According to r²SCAN + transition-state theory with a kT/h prefactor, V_O near the interface of SiO2 on Si0.75Ge0.25(001), Si0.75Ge0.25 lattice-matched in plane to Si (0.9 Å into the Si0.75Ge0.25 from interface 1, total charge 0, reaction: among the atoms of Si-Si + NH3, a step that breaks N-H and forms Si-H) (remark: one path at one site in one model; a more direct path may be much lower; not checked against measurements) has a log10 of the zero-point-corrected forward rate per second (at 125 °C) of 9.6, a log10 of the zero-point-corrected forward rate per second (at 400 °C) of 11.2, a log10 of the zero-point-corrected reverse rate per second (at 125 °C) of 2.7 and a log10 of the zero-point-corrected reverse rate per second (at 400 °C) of 7.1. According to HISS + transition-state theory with a kT/h prefactor, an O vacancy near the interface of HfO2 on Si(001) (2.7 Å into the amorphous HfO2 from interface 1, the upper (001) face of Si against HfO2, total charge +2, reaction: H in the O vacancy + H on a nearby anion → the vacancy + H2) (remark: one path at one site in one model; not checked against measurements) has a log10 of the zero-point-corrected forward rate per second (at 125 °C) of 0.2 and a log10 of the zero-point-corrected forward rate per second (at 400 °C) of 5.7.